DFT results

Ni₆Si₂B (space group P6̄2m), DFT-r2SCAN optimised crystal structure; DFT (PBEsol); mean Fermi velocity: 4.04 ×10⁵ m/s
the reaction SiCl3N(CH3)2* → N(CH3)2* + SiCl3* on Si-terminated tetragonal WSi2(112); harmonic transition-state theory on r2SCAN+rVV10//rev-vdW-DF2 (remark: the same calculation in rev-vdW-DF2 missed its lab check on barriers; only an estimate, as no saddle converged); log10 of the forward rate constant in s⁻¹ (200 °C): -1.6; log10 of the forward rate constant in s⁻¹ (300 °C): 1.0; log10 of the forward rate constant in s⁻¹ (400 °C): 2.8; log10 of the backward rate constant in s⁻¹ (300 °C, per site at unit coverages): -9.1; log10 of the reaction probability per collision from the gas (300 °C): -8.7
gas-phase electron-impact dissociative ionization WClBr₃ + e⁻ → Br⁺ + WClBr₂ + 2e⁻; B2GP-PLYP-D3(BJ)//ωB97X-D3(BJ) (remark: not checked against measurements); thermochemical threshold energy at 0 K: 15.11 eV
a-InGaZnO₄, O atom (bonded to 1 In, 1 Ga and 2 Zn; 3.15 Å from the defect) at an O vacancy holding two H (charge +2; as one H on metal and a hydroxyl; the missing O was bonded to 1 Ga and 3 Zn; nearest metals Zn at 1.8 Å, Zn at 1.9 Å, Zn at 2.7 Å, Ga at 3.1 Å and In at 3.4 Å); r2SCAN meta-GGA (remark: not checked against measurements; a learned potential made the glass; without the cell's charged background, about 0.2 eV higher per unit of positive charge; with the core hole its sign may differ); initial-state O 1s binding-energy shift (relative to its element's mean in the defect-free film): 0.85 eV; initial-state O 1s binding-energy shift (relative to the same atom without the defect): 0.14 eV
isolated neutral Nb–La diatomic system, lowest potential curve found, separated-atom asymptote set to zero; scalar-relativistic CCSD(T) (remark: not checked against measurements); interaction energy (1.4 Å apart): 46.27 eV; interaction energy (1.5 Å apart): 28.33 eV; interaction energy (1.6 Å apart): 16.48 eV; interaction energy (1.8 Å apart): 3.666 eV
AbA-BcB-CbC-BcB-stacked 4-layer WS₂, stacking listed bottom to top, anions in uppercase; rev-vdW-DF2 with spin-orbit coupling (remark: not checked against measurements); share of the conduction band minimum on layer 1 from the bottom: 34 %; share of the conduction band minimum on layer 2 from the bottom: 41 %; share of the conduction band minimum on layer 3 from the bottom: 16 %; share of the conduction band minimum on layer 4 from the bottom: 10 %
NH₂/NH₃-terminated AlN(0001), with NH₂ on 3/4 and NH₃ on 1/4 of the topmost Al atoms, reaction N-H* + Ru(C6H6)(chd) → N-Ru(C6H6)(chd·H)* (Ru(C6H6)(chd) = (benzene)(1,3-cyclohexadiene)ruthenium), lateral cell area 1.00 nm², under 10 Pa of gas; transition-state theory on rev-vdW-DF2//r2SCAN+rVV10 (remark: this method missed its lab check on sticking probabilities; a lower path may exist; the polar slab has an unscreened field); log10 of the rate constant of the reaction from the adsorbed state in s⁻¹ (250 °C): -10.5
gas-phase reaction Ni(dmap)2 + NH3 → Ni(NH2)(dmap) + Hdmap, dmap: 1-dimethylamino-2-propoxo; CCSD(T)//ωB97M-V (remark: not checked against measurements; the saddle lies below the separated products; a ground state's spin is unsure; the products need a change of spin; the barrier from the reactants' complex may be much higher); activation enthalpy at 298 K (one step, from separated reactants): 95.9 kJ/mol
Cu(acac)2 adsorbed on bare Cu(111), coverage 0.67 per nm², intact; vdW-DF2 (remark: the same calculation in r2SCAN+rVV10 missed its lab check); adsorption energy (negative if bound): -1.06 eV
non-crystalline In–Ga–Zn oxide with [In]:[Ga]:[Zn] = 1:3:2, Ga atom (neighbours O at 1.80, 1.90 and 1.92 Å; nearest metal In at 3.03 Å; 2.33 Å from the defect) with the most spin in its sphere at an O vacancy holding one H (charge 0; as H on metal; the missing O was bonded to 1 In and 3 Ga; nearest metals Ga at 1.7 Å, In at 2.2 Å, Ga at 2.3 Å, Ga at 2.4 Å and Ga at 3.0 Å); r2SCAN meta-GGA (remark: a learned potential made the glass; this form is never the stable one in HSE06); net s spin on the atom (in its PAW sphere): 0.081 electrons; net p spin on the atom (in its PAW sphere): 0.098 electrons; net d spin on the atom (in its PAW sphere): 0.009 electrons
gas-phase electron-impact dissociative ionization HOF + e⁻ → F⁺ + OH + 2e⁻; CCSD(T)//ωB97X-D3(BJ) (remark: not checked against measurements); thermochemical threshold energy at 0 K: 19.32 eV
Zn_Ga in free-standing monolayer GaS; HSE06 hybrid DFT (remark: such sites, shapes and spins missed their lab check); net spin moment (charge +1): 0.0 μB; distance from the Zn atom to its nearest neighbour, S (charge +1): 2.24 Å; Bader charge of the Zn atom (charge +1): 0.94 e; net spin moment (charge 0): 1 μB; distance from the Zn atom to its nearest neighbour, S (charge 0): 2.30 Å; Bader charge of the Zn atom (charge 0): 0.79 e
tungsten (space group Im3̄m), under (110)[001] shear, all other stress components relaxed; r2SCAN meta-GGA (remark: not checked against measurements); engineering shear strain at the peak stress: 31.5 %
gaseous SnF3(NH2)⁻, doublet, anion of: amidotrifluorotin; ωB97X-D3(BJ); highest Hirshfeld spin population on one F atom: 0.12; Hirshfeld spin population on the amido ligand: 0.09
methylated a-SiO₂ slab modeling SiOCH, bearing 2.8 Si-CH₃ groups and 1.4 OH groups per nm², inhibitor layer of butylamine (bound by BuNH2 + OH* → C4H10N* + H2O), slab cell with a surface area of 1.45 nm²; optB88-vdW//r2SCAN+rVV10 (remark: r2SCAN+rVV10 missed its lab check on layers' densities and losses; another form might fill its gaps; one patch of a glass that a learned potential made; the slab may have a lower form; this layer may not form); reaction energy per added molecule (from 0 to 0.7 per nm²): -0.10 eV; reaction energy per added molecule (from 0.7 to 1.4 per nm²): 1.11 eV
reaction Fe(CO)₃(NH₃)(g) → Fe(CO)₃(g) + NH₃(g); r2SCAN-D4//ωB97X-D3(BJ) (remark: not checked against measurements); bond dissociation energy at 0 K: 1.34 eV
reaction Co(tmeda)Cl2* + SiH3* → Co(tmeda)Cl* + SiH3Cl* on Co/Si-terminated CoSi(100), tmeda: tetramethylethylenediamine; rev-vdW-DF2 (remark: this method missed its lab check; the barrier may be far too high, as the path may not begin at the reactant's lowest pose); activation barrier from the separately adsorbed reactants: 0.64 eV
the second transition state in the aqueous cleavage of the Si-N bond of Si(NH2)3-NHSi(NH2)3 (a cluster model of silicon nitride) by OH⁻, 3 further explicit waters, etchant at 1 mol/L, associative path; at this point: H transfer; B3LYP-D4/C-PCM; Si-N distance (bond to the leaving group): 1.777 Å; magnitude of the imaginary frequency: 1030 cm-1
hydroxylated α-Al₂O₃(0001) (15.3 bridging OH per nm²) with adsorbed CH₃, undissociated, 0.73 molecules/nm²; r2SCAN+rVV10 (remark: not checked against measurements); adsorption energy (negative if bound): -0.22 eV
aluminum arsenide (space group F4̄3m), Sn substituting for Al at the (110) antiphase boundary, after a lateral shift from the ideal structure, charge state +1; HSE06 on r2SCAN geometries (remark: not checked against measurements); segregation energy (on the site nearest the fault plane, negative if bound): -0.715 eV
borophosphosilicate glass with three B and two P to 14 Si (modelled as Si28B6P4O75), reaction P=O + HF → P(F)-OH of one molecule with one P=O bond, at one 1.45 Å bond picked as typical, with the attacked P bonded to O at 1.45, O at 1.54, O at 1.57 and O at 1.60 Å, and the double bond's O to 1 P; r2SCAN+rVV10 (remark: the glass is a bond-switching model); zero-point correction to the energy of the molecule beside the bond before it reacts (relative to the free gas and the empty glass): 0.08 eV; zero-point correction to the reaction energy (from the free gas and the empty glass): 0.13 eV
SiHF₃(ads) on TiSi₂(021) (C49 structure, Si termination, a < c < b); rev-vdW-DF2 (remark: this method missed its lab check); adsorption energy (negative if bound): -0.21 eV; formation energy (against HF(g), SiH4(g) and H2(g)): -4.12 eV
adlayer of atomic Si on Ru/Si-terminated CsCl-type RuSi(110), lateral cell area: 0.97 nm²; optB88-vdW//rev-vdW-DF2 (remark: not checked against measurements); mean formation energy per adsorbate (1.0 per nm², against SiH4(g) and H2(g)): 0.05 eV; mean formation energy per adsorbate (10.3 per nm², against SiH4(g) and H2(g)): -0.20 eV; mean formation energy per adsorbate (12.3 per nm², against SiH4(g) and H2(g)): -0.23 eV; mean formation energy per adsorbate (14.4 per nm², against SiH4(g) and H2(g)): -0.15 eV
reaction Ru(CH2CHCH2)2(cod)* + O* → Ru(CH2CHCH2)(CH2CHCH)(cod)* + OH* on Ru(0001), cod: 1,5-cyclooctadiene; harmonic transition-state theory on r2SCAN+rVV10//rev-vdW-DF2 (remark: the same calculation in rev-vdW-DF2 missed its lab check on barriers; a lower path, on which other bonds change too, may exist); log10 of the forward rate constant in s⁻¹ (200 °C, per site at unit coverages): 0.6; log10 of the forward rate constant in s⁻¹ (300 °C, per site at unit coverages): 2.9; log10 of the forward rate constant in s⁻¹ (400 °C, per site at unit coverages): 4.5; log10 of the backward rate constant in s⁻¹ (300 °C, per site at unit coverages): -17.6